{"formula": "TiV4Mo5", "sg": "P4/mmm", "xc": "r²SCAN", "number of electrons in occupied 3d states per Ti atom": 2.8, "DOS-weighted average of E − E_F over occupied Ti 3d states [eV]": -1.45, "number of electrons in occupied 3d states per V atom": 3.9, "DOS-weighted average of E − E_F over occupied V 3d states [eV]": -1.59, "number of electrons in occupied 4d states per Mo atom": 5.4, "DOS-weighted average of E − E_F over occupied Mo 4d states [eV]": -2.05}
{"formula": "Gd3Mg2Au3In", "sg": "Amm2", "xc": "r²SCAN", "number of electrons in occupied 5d states per Gd atom": 2.3, "DOS-weighted average of E − E_F over occupied Gd 5d states [eV]": -2.20, "number of electrons in occupied 4f states per Gd atom": 7.0, "DOS-weighted average of E − E_F over occupied Gd 4f states [eV]": -5.70, "number of electrons in occupied 5d states per Au atom": 9.6, "DOS-weighted average of E − E_F over occupied Au 5d states [eV]": -5.10}
{"formula": "CuGaO2", "sg": "Pna21", "xc": "r²SCAN", "number of electrons in occupied 3d states per Cu atom": 9.7, "centroid of the occupied Cu 3d PDOS (E_VBM = 0) [eV]": -0.75, "number of electrons in occupied 4s states per Ga atom": 0.5, "centroid of the occupied Ga 4s PDOS (E_VBM = 0) [eV]": -8.03, "number of electrons in occupied 4p states per Ga atom": 0.8, "centroid of the occupied Ga 4p PDOS (E_VBM = 0) [eV]": -5.88}
{"formula": "Ce3Ni2Sn7", "sg": "Cmmm", "xc": "r²SCAN", "number of electrons in occupied 5d states per Ce atom": 2.3, "DOS-weighted average of E − E_F over occupied Ce 5d states [eV]": -2.47, "number of electrons in occupied 4f states per Ce atom": 1.2, "DOS-weighted average of E − E_F over occupied Ce 4f states [eV]": -0.52, "number of electrons in occupied 3d states per Ni atom": 8.9, "DOS-weighted average of E − E_F over occupied Ni 3d states [eV]": -2.16}
{"formula": "TaRuAs", "sg": "F-43m", "xc": "r²SCAN", "number of electrons in occupied 5d states per Ta atom": 3.8, "centroid of the occupied Ta 5d PDOS (E_VBM = 0) [eV]": -2.35, "number of electrons in occupied 4d states per Ru atom": 7.4, "centroid of the occupied Ru 4d PDOS (E_VBM = 0) [eV]": -2.64, "number of electrons in occupied 4s states per As atom": 1.5, "centroid of the occupied As 4s PDOS (E_VBM = 0) [eV]": -11.82}
{"formula": "Ba2AsBr", "sg": "R-3m", "xc": "r2SCAN+rVV10", "number of electrons in occupied 5p states per Ba atom": 6.0, "centroid of the occupied Ba 5p PDOS (E_VBM = 0) [eV]": -12.89, "number of electrons in occupied 4s states per As atom": 1.8, "centroid of the occupied As 4s PDOS (E_VBM = 0) [eV]": -8.27, "number of electrons in occupied 4p states per As atom": 5.0, "centroid of the occupied As 4p PDOS (E_VBM = 0) [eV]": -0.34}
{"formula": "LaCo2Ru", "sg": "R-3m", "xc": "r²SCAN", "number of electrons in occupied 4d states per Ru atom": 7.4, "DOS-weighted average of E − E_F over occupied Ru 4d states [eV]": -2.52}
{"formula": "C14H8O3", "sg": "P2_12_12", "xc": "r2SCAN+rVV10", "number of electrons in occupied 2p states per C atom": 2.7, "centroid of the occupied C 2p PDOS (E_VBM = 0) [eV]": -4.63, "number of electrons in occupied 1s states per H atom": 0.7, "centroid of the occupied H 1s PDOS (E_VBM = 0) [eV]": -5.41, "number of electrons in occupied 2p states per O atom": 4.3, "centroid of the occupied O 2p PDOS (E_VBM = 0) [eV]": -3.85}
{"formula": "LaYGa6", "sg": "P4/mmm", "xc": "r²SCAN", "number of electrons in occupied 5d states per La atom": 2.6, "DOS-weighted average of E − E_F over occupied La 5d states [eV]": -2.50, "number of electrons in occupied 4f states per La atom": 0.2, "DOS-weighted average of E − E_F over occupied La 4f states [eV]": -1.35, "number of electrons in occupied 4d states per Y atom": 2.4, "DOS-weighted average of E − E_F over occupied Y 4d states [eV]": -2.48}
{"formula": "BaSrPd2In4", "sg": "Amm2", "xc": "r²SCAN", "number of electrons in occupied 5p states per In atom": 2.3, "DOS-weighted average of E − E_F over occupied In 5p states [eV]": -2.46}
{"formula": "YPd3Al2", "sg": "P6_3/mmc", "xc": "r²SCAN", "number of electrons in occupied 4d states per Y atom": 1.9, "DOS-weighted average of E − E_F over occupied Y 4d states [eV]": -2.58, "number of electrons in occupied 4d states per Pd atom": 9.3, "DOS-weighted average of E − E_F over occupied Pd 4d states [eV]": -3.76, "number of electrons in occupied 3p states per Al atom": 2.2, "DOS-weighted average of E − E_F over occupied Al 3p states [eV]": -3.39}
{"formula": "C15H16O4", "sg": "P2_1", "xc": "r2SCAN+rVV10", "number of electrons in occupied 2p states per C atom": 2.7, "centroid of the occupied C 2p PDOS (E_VBM = 0) [eV]": -4.90, "number of electrons in occupied 1s states per H atom": 0.7, "centroid of the occupied H 1s PDOS (E_VBM = 0) [eV]": -5.53, "number of electrons in occupied 2p states per O atom": 4.5, "centroid of the occupied O 2p PDOS (E_VBM = 0) [eV]": -4.20}
{"formula": "CuSn2Sb3", "sg": "Cc", "xc": "r2SCAN+rVV10", "number of electrons in occupied 3d states per Cu atom": 9.8, "DOS-weighted average of E − E_F over occupied Cu 3d states [eV]": -3.19, "number of electrons in occupied 5s states per Sn atom": 1.4, "DOS-weighted average of E − E_F over occupied Sn 5s states [eV]": -8.25, "number of electrons in occupied 5p states per Sn atom": 2.4, "number of electrons in occupied 5s states per Sb atom": 1.7}
{"formula": "RbGeSbTe3", "sg": "P2_1/m", "xc": "r2SCAN+rVV10", "number of electrons in occupied 4p states per Rb atom": 6.0, "centroid of the occupied Rb 4p PDOS (E_VBM = 0) [eV]": -11.72, "number of electrons in occupied 4s states per Ge atom": 1.7, "centroid of the occupied Ge 4s PDOS (E_VBM = 0) [eV]": -7.57, "number of electrons in occupied 4p states per Ge atom": 2.3, "number of electrons in occupied 5s states per Sb atom": 2.0}
{"formula": "La12In3Bi", "sg": "P4/mmm", "xc": "r²SCAN", "number of electrons in occupied 5p states per In atom": 2.2, "DOS-weighted average of E − E_F over occupied In 5p states [eV]": -1.17, "number of electrons in occupied 6s states per Bi atom": 1.6, "DOS-weighted average of E − E_F over occupied Bi 6s states [eV]": -11.06, "number of electrons in occupied 6p states per Bi atom": 3.5, "DOS-weighted average of E − E_F over occupied Bi 6p states [eV]": -2.79}
{"formula": "Mg2In2S5", "sg": "R3m", "xc": "r2SCAN+rVV10", "number of electrons in occupied 5s states per In atom": 0.9, "centroid of the occupied In 5s PDOS (E_VBM = 0) [eV]": -6.27, "number of electrons in occupied 5p states per In atom": 1.5, "number of electrons in occupied 3p states per S atom": 5.0, "centroid of the occupied S 3p PDOS (E_VBM = 0) [eV]": -2.17}
{"formula": "YNiGa2", "sg": "Cmmm", "xc": "r²SCAN", "number of electrons in occupied 4p states per Ga atom": 2.4, "DOS-weighted average of E − E_F over occupied Ga 4p states [eV]": -2.83}
{"formula": "Mn2GeS4", "sg": "Fd-3m", "xc": "r²SCAN", "number of electrons in occupied 3d states per Mn atom": 5.3, "DOS-weighted average of E − E_F over occupied Mn 3d states [eV]": -3.01, "number of electrons in occupied 4s states per Ge atom": 1.3, "DOS-weighted average of E − E_F over occupied Ge 4s states [eV]": -10.76, "number of electrons in occupied 4p states per Ge atom": 2.1, "number of electrons in occupied 3p states per S atom": 4.8}
{"formula": "RhPtBi2", "sg": "P-3m1", "xc": "r²SCAN", "number of electrons in occupied 4d states per Rh atom": 8.5, "DOS-weighted average of E − E_F over occupied Rh 4d states [eV]": -2.28, "number of electrons in occupied 5d states per Pt atom": 9.1, "DOS-weighted average of E − E_F over occupied Pt 5d states [eV]": -3.42, "number of electrons in occupied 6s states per Bi atom": 1.8, "DOS-weighted average of E − E_F over occupied Bi 6s states [eV]": -11.31}
{"formula": "MgHgZn2Se4", "sg": "I-42m", "xc": "r2SCAN+rVV10", "number of electrons in occupied 5d states per Hg atom": 10, "centroid of the occupied Hg 5d PDOS (E_VBM = 0) [eV]": -6.27, "number of electrons in occupied 3d states per Zn atom": 10, "centroid of the occupied Zn 3d PDOS (E_VBM = 0) [eV]": -6.31, "number of electrons in occupied 4p states per Se atom": 5.2, "centroid of the occupied Se 4p PDOS (E_VBM = 0) [eV]": -2.23}
{"formula": "BaAc2Mn2O7", "sg": "I4/mmm", "xc": "r2SCAN+U", "number of electrons in occupied 5p states per Ba atom": 5.9, "DOS-weighted average of E − E_F over occupied Ba 5p states [eV]": -12.10, "number of electrons in occupied 3d states per Mn atom": 4.9, "DOS-weighted average of E − E_F over occupied Mn 3d states [eV]": -4.35, "number of electrons in occupied 6d states per Ac atom": 1.1, "DOS-weighted average of E − E_F over occupied Ac 6d states [eV]": -4.04}
{"formula": "lithium rubidium sulphate (RbLiSO4)", "sg": "P2_1/c", "xc": "r²SCAN", "number of electrons in occupied 4p states per Rb atom": 6.0, "centroid of the occupied Rb 4p PDOS (E_VBM = 0) [eV]": -8.34, "number of electrons in occupied 3p states per S atom": 1.2, "centroid of the occupied S 3p PDOS (E_VBM = 0) [eV]": -5.79, "number of electrons in occupied 2p states per O atom": 5.0, "centroid of the occupied O 2p PDOS (E_VBM = 0) [eV]": -2.46}
{"formula": "ReTe2Cl4", "sg": "I-4", "xc": "r2SCAN+rVV10", "number of electrons in occupied 5d states per Re atom": 5.9, "centroid of the occupied Re 5d PDOS (E_VBM = 0) [eV]": -2.40, "number of electrons in occupied 5s states per Te atom": 1.9, "centroid of the occupied Te 5s PDOS (E_VBM = 0) [eV]": -10.57, "number of electrons in occupied 5p states per Te atom": 3.4, "centroid of the occupied Te 5p PDOS (E_VBM = 0) [eV]": -3.24}
{"formula": "Y6BiSb5", "sg": "C2/m", "xc": "r2SCAN+rVV10", "number of electrons in occupied 4d states per Y atom": 2.0, "number of electrons in occupied 6s states per Bi atom": 1.6, "DOS-weighted average of E − E_F over occupied Bi 6s states [eV]": -10.81, "number of electrons in occupied 6p states per Bi atom": 3.9, "DOS-weighted average of E − E_F over occupied Bi 6p states [eV]": -2.13, "number of electrons in occupied 5s states per Sb atom": 1.5}